DFT results

Compound	Symmetry	Case	Theory	VBM depth below vacuum [eV]
(10-10)-oriented hexagonal Ba3MgS3Cl2 surface	P63/mcm	-	r2SCAN+rVV10	3.47
Cs2Cu(SH)S	P21/m	(001) surface	r2SCAN+rVV10	3.35
(001)-oriented monoclinic Al3BO6 surface	P21	-	r2SCAN	7.12
CaCuAs	P63/mmc	(10-12) surface	r2SCAN	3.38
(001)-oriented orthorhombic Sr2CuO2I surface	Pmmn	-	r2SCAN+rVV10	4.50
(10-14)-oriented rhombohedral GaAcO3 surface	R-3c	-	r2SCAN	6.20
CdZnSeS	R3m	(11-20) surface	r2SCAN+rVV10	6.10
(100)-oriented tetragonal BaIn2SiTe6 surface	I422	-	r2SCAN+rVV10	5.24